Calculated properties

EAM (force field) predicts that the (0 1 0) face of Co6TaTi5 (Cmmm) (12.5 Å film) has a surface energy of 1.63 J/m2.